Calculated properties

When Cu6SnWS8 (F-43m) is measured, the density is 4.88 g/cm³ (kiddcreekite, calculated from X-ray cell). Calculations on kiddcreekite Cu$_{6}$SnWS$_{8}$ with r2SCAN meta-GGA yield a theoretical density of 4.95 g/cm3, a ΔE vs. competing phases of -20 meV atom⁻¹ and a cohesion energy of 4.13 eV per atom.
Measurements on SeO2 (downeyite, P42/mbc) find a density of 4.161 g/cm³ (X-ray). With r2SCAN meta-GGA, we obtain for monoclinic SeO$_{2}$ (space group Cc) a theoretical density of 3.89 g/cm3, a ΔE vs. competing phases of 43 meV atom⁻¹ and a cohesion energy of 3.40 eV per atom.
Calculations on CaAl2H2 (space group P6/mmm) with r2SCAN meta-GGA yield a theoretical density of 2.28 g/cm3.
Calculations on orthorhombic Li$_{6}$GeSi$_{2}$O$_{9}$ (space group Cmc2$_{1}$) with r2SCAN meta-GGA yield a theoretical density of 2.90 g/cm3, a ΔE vs. competing phases of 4 meV atom⁻¹ and a cohesion energy of 5.21 eV per atom.
Calculations on KBr3 (space group Pbcn) with r2SCAN+rVV10 yield a theoretical density of 3.39 g/cm3, a ΔE vs. competing phases of 45 meV atom⁻¹ and a cohesion energy of 2.33 eV per atom.
Calculations on BaCu2Ge2 (space group I4/mmm) with GGA-PBEsol yield a theoretical density of 7.01 g/cm3 and a density of states at the Fermi level of 0.39 per eV per atom.
With r2SCAN meta-GGA, we obtain for orthorhombic ScZrSi$_{2}$ (space group Amm2) a theoretical density of 4.48 g/cm3, a ΔE vs. competing phases of 11 meV atom⁻¹, a cohesion energy of 5.68 eV per atom and a density of states at the Fermi level of 0.38 per eV per atom.
With r2SCAN+rVV10, we obtain for orthorhombic KH$_{3}$TeO$_{4}$ (space group Pna2$_{1}$) a theoretical density of 3.24 g/cm3, a ΔE vs. competing phases of 29 meV atom⁻¹ and a cohesion energy of 3.70 eV per atom.
With r2SCAN meta-GGA, we obtain for monoclinic LiGaTeS (space group Cc) a theoretical density of 3.98 g/cm3, a ΔE vs. competing phases of 28 meV atom⁻¹ and a cohesion energy of 3.35 eV per atom.
With r2SCAN+rVV10, we obtain for cubic LaRh (space group Pm-3m) a theoretical density of 8.90 g/cm3, a ΔE vs. competing phases of 129 meV atom⁻¹, a cohesion energy of 5.67 eV per atom and a density of states at the Fermi level of 0.63 per eV per atom.
Calculations on ThNi4Ge12 (space group Im-3) with r2SCAN meta-GGA yield a theoretical density of 7.68 g/cm3, a ΔE vs. competing phases of 95 meV atom⁻¹, a cohesion energy of 4.37 eV per atom and a density of states at the Fermi level of 0.47 per eV per atom.
Calculations on monoclinic WB$_{2}$Se$_{3}$S (space group Cm) with rev-vdW-DF2 yield a theoretical density of 6.28 g/cm3 and a ΔE vs. competing phases of 26 meV atom⁻¹.
Calculations on tetragonal LaRh$_{5}$Pd$_{2}$Ga$_{9}$ (space group I4mm) with r2SCAN meta-GGA yield a theoretical density of 9.43 g/cm3, a ΔE vs. competing phases of 37 meV atom⁻¹, a cohesion energy of 4.52 eV per atom and a density of states at the Fermi level of 0.31 per eV per atom.
With r2SCAN+rVV10, we obtain for orthorhombic Nb$_{4}$Pd (space group Fmmm) a theoretical density of 9.27 g/cm3, a ΔE vs. competing phases of 21 meV atom⁻¹, a cohesion energy of 6.44 eV per atom and a density of states at the Fermi level of 0.96 per eV per atom.
With r2SCAN meta-GGA, we obtain for orthorhombic LaAsS (space group Pnma) a theoretical density of 5.60 g/cm3 and a cohesion energy of 5.16 eV per atom.
With r2SCAN+rVV10, we obtain for tetragonal Lu$_{5}$Ni$_{2}$Sb (space group I4/mcm) a theoretical density of 10.50 g/cm3, a ΔE vs. competing phases of -2 meV atom⁻¹, a cohesion energy of 5.02 eV per atom and a density of states at the Fermi level of 0.72 per eV per atom.
Calculations on cubic IrBe$_{3}$ (space group Fm-3m) with r2SCAN meta-GGA yield a theoretical density of 9.40 g/cm3, a cohesion energy of 5.00 eV per atom and a density of states at the Fermi level of 0.25 per eV per atom.
With r2SCAN meta-GGA, we obtain for tetragonal ordered K$_{0.5}$Na$_{0.5}$AlO$_{2}$ (space group I-4) a theoretical density of 2.80 g/cm3, a ΔE vs. competing phases of 42 meV atom⁻¹ and a cohesion energy of 5.33 eV per atom.
Calculations on monoclinic ZrSeS (space group P2$_{1}$/m) with r2SCAN+rVV10 yield a theoretical density of 4.59 g/cm3, a ΔE vs. competing phases of 2 meV atom⁻¹ and a cohesion energy of 5.60 eV per atom.
With GGA-PBEsol, we obtain for trigonal MgPd$_{2}$Sn$_{2}$ (space group P-3m1) a theoretical density of 8.12 g/cm3 and a density of states at the Fermi level of 0.22 per eV per atom.
Calculations on trigonal Na$_{20}$Sr$_{6}$P$_{3}$ (space group P-3) with r2SCAN meta-GGA yield a theoretical density of 1.56 g/cm3, a ΔE vs. competing phases of 14 meV atom⁻¹, a cohesion energy of 1.78 eV per atom and a density of states at the Fermi level of 0.41 per eV per atom.
Experimentally, BaRe2O8 (phase not stated) has a density of 5.91 g/cm³. Calculations on BaRe2O8 (space group R3) with r2SCAN meta-GGA yield a theoretical density of 3.86 g/cm3 and a cohesion energy of 5.78 eV per atom.
Calculations on tetragonal Pd$_{3}$Hg (space group I4/mmm) with r2SCAN meta-GGA yield a theoretical density of 13.39 g/cm3, a ΔE vs. competing phases of -20 meV atom⁻¹, a cohesion energy of 3.36 eV per atom and a density of states at the Fermi level of 0.56 per eV per atom.
Calculations on Ti2AlB2 (space group R-3m) with r2SCAN+rVV10 yield a theoretical density of 3.99 g/cm3, a ΔE vs. competing phases of 68 meV atom⁻¹, a cohesion energy of 6.02 eV per atom and a density of states at the Fermi level of 0.28 per eV per atom.
With r2SCAN+rVV10, we obtain for trigonal ZnIn$_{2}$ZrS$_{5}$ (space group P3m1) a theoretical density of 4.21 g/cm3, a ΔE vs. competing phases of 73 meV atom⁻¹ and a cohesion energy of 4.20 eV per atom.
With r2SCAN+rVV10, we obtain for orthorhombic K$_{2}$NiTe (space group Cmcm) a theoretical density of 3.72 g/cm3, a ΔE vs. competing phases of 441 meV atom⁻¹ and a cohesion energy of 2.78 eV per atom.
With GGA-PBEsol, we obtain for Nb3GeC (space group Cmcm) a theoretical density of 8.35 g/cm3 and a density of states at the Fermi level of 0.45 per eV per atom.
Calculations on orthorhombic Ce$_{2}$OsPt (space group Amm2) with r2SCAN meta-GGA yield a theoretical density of 12.39 g/cm3, a ΔE vs. competing phases of 78 meV atom⁻¹, a cohesion energy of 6.08 eV per atom and a density of states at the Fermi level of 1.42 per eV per atom.
In experiments on Nb3Si (hexagonal), the density is 7.8 g/cm³. With r2SCAN meta-GGA, we obtain for A15 Nb3Si (space group Pm-3n) a theoretical density of 7.70 g/cm3 and a density of states at the Fermi level of 1.33 per eV per atom.
Calculations on tetragonal CsCuF$_{4}$ (space group P4/mmm) with r2SCAN+rVV10 yield a theoretical density of 4.89 g/cm3 and a cohesion energy of 3.66 eV per atom.
In the lab, PbClF (P4/nmm) shows a density of 7.05 g/cm³ (tetragonal, 298 K). With r2SCAN+rVV10, we obtain for matlockite PbClF a theoretical density of 7.24 g/cm3, a ΔE vs. competing phases of -47 meV atom⁻¹ and a cohesion energy of 3.86 eV per atom.
With r2SCAN+rVV10, we obtain for rhombohedral KAsBr$_{6}$ (space group R-3) a theoretical density of 4.13 g/cm3, a ΔE vs. competing phases of 110 meV atom⁻¹ and a cohesion energy of 2.26 eV per atom.